{"compound": "Pb4Cd2Se5Te", "space_group": "P-3m1", "system": "+1.5% biaxial strain in the (0001) plane", "method": "PBEsol", "lowest optical phonon at the zone centre (negative if imaginary) [cm⁻¹]": 27.36}
{"compound": "Al2GaInSb4", "space_group": "Pmm2", "method": "PET-MAD-S 1.6 (machine-learned potential)", "lowest optical phonon at the zone centre (negative if imaginary) [cm⁻¹]": 43.08, "mean lattice thermal conductivity at 300 K [W/(m K)]": 16.47, "mean lattice thermal conductivity at 300 K with a single isotope of each element [W/(m K)]": 16.61}
{"compound": "SnHgRb2Te4", "space_group": "I-42m", "method": "LDA", "lowest optical phonon at the zone centre (negative if imaginary) [cm⁻¹]": 24.78}
{"compound": "Ta5Sc", "space_group": "P-62m", "method": "PBEsol", "lowest optical phonon at the zone centre (negative if imaginary) [cm⁻¹]": -50.43}
{"compound": "AlAg4Ti", "space_group": "Cmmm", "method": "EAM (force field)", "lowest optical phonon at the zone centre (negative if imaginary) [cm⁻¹]": -42.75}
{"compound": "Ta2Sr2O7", "space_group": "Cmcm", "system": "at 10 GPa", "method": "r2SCAN", "lowest optical phonon at the zone centre (negative if imaginary) [cm⁻¹]": -84.46, "mean electronic relative permittivity": 4.201, "long-wavelength refractive index (mean over directions)": 2.050}
{"compound": "L12 Rh3V", "system": "+2.4% uniaxial strain along [001], other dimensions held", "method": "HSE06", "lowest optical phonon at the zone centre (negative if imaginary) [cm⁻¹]": 81.37}
{"compound": "Ga2In2PAs3", "space_group": "R3m", "method": "optPBE-vdW", "lowest optical phonon at the zone centre (negative if imaginary) [cm⁻¹]": 37.90}
{"compound": "SrCaF2", "space_group": "R-3m", "method": "r2SCAN", "lowest optical phonon at the zone centre (negative if imaginary) [cm⁻¹]": 93.09}
{"compound": "CdI2-type NiO2", "system": "+1.6% uniaxial strain along [1-100]", "method": "HSE06+D3", "lowest optical phonon at the zone centre (negative if imaginary) [cm⁻¹]": 567.1}
{"compound": "PtH2Br2", "space_group": "Cmmm", "method": "HSE06+D3(BJ)", "lowest optical phonon at the zone centre (negative if imaginary) [cm⁻¹]": 100.6}
{"compound": "NaAgIn2S4", "space_group": "I-4", "method": "HSE06", "lowest optical phonon at the zone centre (negative if imaginary) [cm⁻¹]": 51.14}
{"compound": "LiYO2", "space_group": "R-3m", "method": "PBEsol", "lowest optical phonon at the zone centre (negative if imaginary) [cm⁻¹]": 81.46, "mean electronic relative permittivity": 3.472, "onset of strong absorption (10 per μm) [eV]": 4.346, "reflectance at 589 nm [%]": 10.76, "refractive index at 589 nm": 1.977, "extinction coefficient at 589 nm": 0.000}
{"compound": "Ga2Ir2Gd", "space_group": "I4/mmm", "system": "+2% uniaxial strain along [001], other dimensions held", "method": "r2SCAN", "lowest optical phonon at the zone centre (negative if imaginary) [cm⁻¹]": 69.15}
{"compound": "SnNi3N", "space_group": "Pm-3m", "system": "+1.5% biaxial strain in the (111) plane", "method": "PBEsol", "lowest optical phonon at the zone centre (negative if imaginary) [cm⁻¹]": -63.82}
{"compound": "Ca4PCl5", "space_group": "C2/m", "system": "-2% uniaxial strain along [100]", "method": "PBEsol", "lowest optical phonon at the zone centre (negative if imaginary) [cm⁻¹]": 55.97, "mean electronic relative permittivity": 3.676, "long-wavelength refractive index (mean over directions)": 1.917}